formula; space group; case; theory; result
baddeleyite (ZrO2); -; pair made of a Ga-on-Zr substitution and an O vacancy defect, charge -2, spin 1/2, on the O site with 3 Zr at a mean 2.09 Å, about C1 symmetry, nucleus: O with 4 Zr at 2.15 to 2.27 Å, 3.98 Å from the atom with the most spin; PBEsol on HSE06 geometries; "isotropic ¹⁷O hyperfine coupling a -0.64 MHz; axial ¹⁷O hyperfine coupling b (A∥ = a + 2b) -2.67 MHz; quadrupole coupling eQVzz/h of ¹⁷O -0.55 MHz; net spin on the atom (in its Voronoi cell) 0.033 electrons"
Al3Sc; Pm-3m; randomly distributed substitutional Ru on Al sites, defect-to-lattice-site ratio 2.9:100, corresponding to 4% of the aluminum positions; LDA on PBEsol geometries; density of states at the Fermi level 0.38 states/(eV atom)